DFT results

* Ti₅Ge₃O [P6₃/mcm]: MACE-MPA-0 (machine-learned potential) (remark: without LO-TO splitting) top optical phonon 451 cm⁻¹
* GaFe₄Sc [F4̄3m], all spins aligned parallel: GGA-PBEsol volume 12.6 Å³ per atom
* Pd₂Ta₃ [I4/mmm]: EAM (force field) shear modulus (Hill average) 50.52 GPa, Young's modulus (Hill average) 138.0 GPa, elastic constant C11 206.6 GPa, elastic constant C12 155.9 GPa, elastic constant C13 155.5 GPa, elastic constant C33 196.5 GPa
* NiPd₃Fe₄ [I4/mmm], biaxial ε∥ = -1.6%, (001) plane: GGA-PBEsol density of states within about 0.2 eV of the Fermi level 0.632 states/eV per atom, spin polarisation near the Fermi level -46.55 %, largest spin moment on one atom 2.786 μB, energy relative to the unstrained cell 6.265 meV/atom, mean in-plane stress, positive in tension -4.847 GPa
* CdPbTe₂ [C2/m]: r²SCAN mean distance from the Cd site to its first shell of neighbours 3.046 Å
* PdMn₂Hf₃ [P4/mmm], biaxial ε∥ = +1%, (110) plane: SevenNet-0 (machine-learned potential) volume 16.7 Å³ per atom
* ordered Cd₀.₅Hg₀.₅Se [P4/mmm], in the unit cell of CdHgS₂: GGA-PBEsol elastic Debye temperature 238.2 K
* NiRh₆Mg [C2/m]: LDA (remark: doubtful: the average over energy may be far from the value at the Fermi level itself, and can even change the other way) density of states within about 0.2 eV of the Fermi level 1.268 states/eV per atom